When an isolated sheet of RhSb3S8 in R-3m (2 layers thick) is calculated with r2SCAN+rVV10, the average DOS within approximately ±0.2 eV of the Fermi level is 0.471 states/eV per atom. When HfTe4 in P4/mcc is calculated with WC, the average DOS within approximately ±0.2 eV of the Fermi level is 0.237 states/eV per atom. When CaNiAsN(100) surface in P4/nmm (thickness t = 5.5 Å) is calculated with r2SCAN+rVV10, the average DOS within approximately ±0.2 eV of the Fermi level is 0.357 states/eV per atom. We ran DFT-PBEsol on the (100) surface of La2Sb in I4/mmm (6.9 Å film) and found that its average DOS within approximately ±0.2 eV of the Fermi level is 1.506 states/eV per atom. When Rh2Zn4GeSi in P-6m2 is calculated with DFT-PBEsol, the average DOS within approximately ±0.2 eV of the Fermi level is 0.193 states/eV per atom, the Voigt–Reuss–Hill shear modulus is 60.02 GPa, the VRH Young's modulus is 158.5 GPa, the elastic stiffness coefficient c11 is 267.7 GPa, the elastic stiffness coefficient c12 is 168.9 GPa and the elastic stiffness coefficient c13 is 56.88 GPa. We ran DFT (r2SCAN) on ScCuIn in P6_3/mmc and found that its average DOS within approximately ±0.2 eV of the Fermi level is 0.694 states/eV per atom. When La4Y4Sc(001) surface in I4/mmm (thickness t = 5.1 Å) is calculated with hybrid DFT (HSE06) (remark: doubtful), the average DOS within approximately ±0.2 eV of the Fermi level is 1.208 states/eV per atom. When the (100) surface of La2Cu2Ga in Immm (6.4 Å film) is calculated with hybrid DFT (HSE06), the average DOS within approximately ±0.2 eV of the Fermi level is 0.590 states/eV per atom. We ran DFT (r2SCAN) on Sc4C2F in R-3m and found that its average DOS within approximately ±0.2 eV of the Fermi level is 0.603 states/eV per atom, its elastic stiffness coefficient c11 is 218.5 GPa, its elastic stiffness coefficient c12 is 69.37 GPa, its elastic stiffness coefficient c13 is 33.60 GPa, its elastic stiffness coefficient c33 is 160.2 GPa and its elastic stiffness coefficient c44 is -4.02 GPa. We ran BEEF-vdW on tetraberyllium boride(100) surface in P4/nmm (thickness t = 8.3 Å) and found that its average DOS within approximately ±0.2 eV of the Fermi level is 0.185 states/eV per atom. We ran DFT (r2SCAN) on AuCu3-type Pu3Ga(111) surface (thickness t = 10.3 Å) (remark: not the ground state) and found that its average DOS within approximately ±0.2 eV of the Fermi level is 1.092 states/eV per atom, its spin polarization around the Fermi energy is 67.64 % and its highest spin moment of any atom is 5.689 Bohr magnetons. When Fe3Pt(0001) surface in P6_3/mmc (thickness t = 10.6 Å) is calculated with DFT (r2SCAN), the average DOS within approximately ±0.2 eV of the Fermi level is 0.840 states/eV per atom, the spin polarization around the Fermi energy is -70.20 % and the highest spin moment of any atom is 3.166 Bohr magnetons. When ErCu2In in Fm-3m is calculated with HISS, the average DOS within approximately ±0.2 eV of the Fermi level is 0.245 states/eV per atom, the spin polarization around the Fermi energy is -4.05 % and the highest spin moment of any atom is 3.029 Bohr magnetons. When the (110) surface of CaLa5 in P4/mmm (5.1 Å film) is calculated with hybrid DFT (HSE06), the average DOS within approximately ±0.2 eV of the Fermi level is 1.169 states/eV per atom. We ran DFT-PBEsol on the (100) surface of SrCa4Au2 in P21/m (7.6 Å film) and found that its average DOS within approximately ±0.2 eV of the Fermi level is 0.800 states/eV per atom. When a slab model of the (110) surface of NiAu2Zn (approximately 8 Å thick, with Ag on the outermost Au sites) is calculated with DFT (r2SCAN), the average DOS within approximately ±0.2 eV of the Fermi level is 0.481 states/eV per atom. We ran rev-vdW-DF2 on a sheet of VTe3 in P21/m (2 layers) and found that its average DOS within approximately ±0.2 eV of the Fermi level is 0.633 states/eV per atom, its spin polarization around the Fermi energy is 29.16 % and its highest spin moment of any atom is 0.619 Bohr magnetons. When U2SbAsSe2(010) surface in P2_1/m (thickness t = 6.0 Å) is calculated with DFT (r2SCAN), the average DOS within approximately ±0.2 eV of the Fermi level is 0.535 states/eV per atom, the spin polarization around the Fermi energy is 94.33 % and the highest spin moment of any atom is 2.375 Bohr magnetons. We ran DFT-PBEsol on Ca4In2O(110) surface in I4_1/amd (thickness t = 8.6 Å) and found that its average DOS within approximately ±0.2 eV of the Fermi level is 0.497 states/eV per atom. We ran DFT-PBEsol on Ta4Ga2N(100) surface in Pbam (thickness t = 7.2 Å) and found that its average DOS within approximately ±0.2 eV of the Fermi level is 0.763 states/eV per atom. When Zr3NiCu2Al3(10-10) surface in P-62m (thickness t = 22.5 Å) is calculated with BEEF-vdW, the average DOS within approximately ±0.2 eV of the Fermi level is 0.637 states/eV per atom. We ran DFT-PBEsol on TiPdGe in P63mc and found that its average DOS within approximately ±0.2 eV of the Fermi level is 0.400 states/eV per atom, its Voigt–Reuss–Hill shear modulus is 58.27 GPa, its VRH Young's modulus is 154.8 GPa, its elastic stiffness coefficient c11 is 271.7 GPa, its elastic stiffness coefficient c12 is 154.1 GPa and its elastic stiffness coefficient c13 is 100.7 GPa. We ran hybrid DFT (HSE06) on Ta6Al7(10-11) surface in R-3m (thickness t = 4.4 Å) and found that its average DOS within approximately ±0.2 eV of the Fermi level is 0.508 states/eV per atom. We ran DFT (r2SCAN) on YNb2O6 in C2/m and found that its average DOS within approximately ±0.2 eV of the Fermi level is 0.439 states/eV per atom.